Compound  Symmetry  System  Method  Remark  net magnetic moment μ [μB/atom]
HgDy  Pm-3m  -  LDA (VWN)  -  2.3
Cu2Ag3Co  C2/m  (110) surface, film 10.3 angstroms in thickness  r²SCAN+rVV10  -  0.3
Heusler Ni2MnSn  Fm-3m  (110) surface, 8.4 Å film  r²SCAN  -  1.2
uranium trialuminide  Pm-3m  -  GGA-PBEsol  not the ground state  0.6